HSE06 hybrid DFT gives MgZnScAs₂ (space group P3m1) a theoretical band gap of 0.0 eV.
HSE03 gives the (1 0 0) facet of CaAl₂Te₄ (space group P4/nbm) (8.0 Å thick film) a theoretical direct gap Eg,dir of 2.591 eV.
HISS predicts that the (1 0 0) facet of TaAlB (space group Cmcm) (4.9 Å thick film) has an E_vac − EF of 4.9 eV.
HSE06 hybrid DFT predicts that a neutral Cd-site vacancy (site 4 of 4) in Cd₄ZnTe₅ (space group Cm) (30-atom cell, chemical potentials of the pure elements) (remark: doubtful: it includes the strain energy of another functional's geometry) has a defect formation energy of 3.5 eV.
r2SCAN meta-GGA predicts that Nb-site Zr (site 1 of 2) in Nb₃W₅Mo₈ (space group Cmmm) (11.1% Zr-doped) has an a-axis lattice constant of 3.181 angstrom, a unit-cell parameter b of 4.511 angstrom, a c of 36.04 angstrom, an average distance from the dopant site to its 8 nearest neighbors of 2.819 angstrom and a relative change in volume per atom of 0.396 %.
DFT (PBEsol) predicts that the (001) surface of Zr2CoGe (space group P21/m) (6.9 Å film) has a specific surface energy of 1.9 J m⁻².
HSE06 hybrid DFT predicts that a neutral Ge-site vacancy (site 3 of 3) in IrGe₂ (space group C2/m) (Ge-rich limit, 36-atom supercell) (remark: doubtful: it includes the strain energy of another functional's geometry) has a defect formation energy of 2.2 eV.
r2SCAN meta-GGA predicts that Sn2SiGe3 (space group I-4m2) has an enthalpy of formation of 0.1 eV atom⁻¹.